DFT results

crystal  space group  case  functional  result
hexagonal cadmium monosulfide  -  -1% axial strain in the [0001] direction  MACE-MPA-0 (machine-learned potential)  E_strained − E_unstrained 0.544 meV atom⁻¹; tension-positive uniaxial stress -0.651 GPa
CdZn5S4Se2  P3m1  +6.75% shear strain between [0001] and [11-20]  PBEsol+D3(BJ)  E_strained − E_unstrained 6.604 meV atom⁻¹; σ_shear 1.518 GPa